Computed values

Cu (Fm-3m), cleavage through a sheet of Sn on Cu sites in the (100) plane, 3.92 Sn per nm² or 1 per 4 primitive cells of the plane, neutral cell, cut between atomic planes 1.79 Å apart; r2SCAN (remark: this method missed its lab check); change in relaxed cleavage energy per tin atom (energy of segregation from the crystal to the cleaved surface, negative means embrittlement): -1.51 eV; relaxed (W_sep − W_sep,pure)/W_sep,pure: -27.2 %